First-principles data

* Ga4Al3InSb8 in R3m: PBE (remark: doubtful: it includes the strain energy of another functional's geometry) ΔE_mix vs. R3m GaAlSb2 and R3m GaInSb2 3.244 meV/atom